Computed values

Within DFT (PBE), AlPb3 (#221) (remark: doubtful: the cell and its end members may not have kept one structure) is found to have a mixing energy relative to Pb and Al in the Fm-3m structure of 181.1 meV/atom.
Within PET-OMAD-S (machine-learned potential), Al3Pb (#221) (remark: doubtful: the cell and its end members may not have kept one structure) is found to have a mixing energy relative to Pb and Al in the Fm-3m structure of 278.1 meV/atom.